DFT results

Si(100)-(2×1) surface with every surface dimer terminated by one H per atom, etch step (*Si)2(*SiH)SiH + HF(g) + H2O(g) → (*Si)2SiHF + *SiH2 + H2O(g) (HF breaking the Si-Si dimer bond, with H2O as the proton's relay), 1.18 nm² surface cell
functional: r²SCAN+rVV10
lower limit of the imaginary vibrational frequency at the transition state: 249 cm⁻¹